Computed values

Formula, Space group, System, Theory, Electronic density of states near the Fermi level (within about 0.4 eV) [states/eV per atom]
Nb2VAu2, I4/mmm, "Mo-for-vanadium substitution (Mo_V), site fraction 1/5", r²SCAN+rVV10, 0.652
Nb5Si3, Fmmm, -, DFT (PBEsol), 0.425
BaSrPdAg, F-43m, "Cd substituting for Ag, 1 in 8", HSEsol, 0.498
Ba2Pd3AgSb4, P-4m2, "neutral interstitial H (H_i), periodic cell with 30 atoms", hybrid DFT (HSE06), 0.348
Sc6PtSe5, C2/m, "neutral vacant Se site (Va_Se) (site 3 of 3), periodic cell with 36 atoms", r²SCAN+SOC, 0.491
NiAs-type TiS, -, "Cu-for-Ti substitution (Cu_Ti), site fraction 1/18", r²SCAN+SOC, 0.655
Co2Al5, P63/mmc, "Fe-for-Co substitution (Fe_Co) (6-fold site), site fraction 1/8", DFT (r2SCAN), 0.357
Ba5In2Sn, Fmmm, -, DFT (r2SCAN), 0.954
Hf2Pd3In, P-3m1, -, hybrid DFT (HSE06), 0.464
Ag5Pb2O6, P-31m, -, optB88-vdW, 0.110
HfZrTiN3, P2/m, "neutral antisite Hf on the Zr sublattice (Hf_Zr), periodic cell with 24 atoms", DFT (r2SCAN), 0.341
W3Mo, C2/m, "neutral vacant W site (Va_W) (site 2 of 3), periodic cell with 32 atoms", r²SCAN+D3(BJ)-ATM, 0.480
La2Ag4ZnAl3, C222, "neutral La-on-Al antisite (5-fold site), 30-atom cell", DFT (PBEsol), 0.626
Ta4V3, P6/mmm, "neutral vacant vanadium site (Va_V), periodic cell with 28 atoms", vdW-DF3-opt2, 1.097
HfNi7As2, I4/mmm, "neutral vacant Hf site (Va_Hf), periodic cell with 50 atoms", optB86b-vdW, 0.531
ScPdCu4, F-43m, -, DFT-LDA, 0.541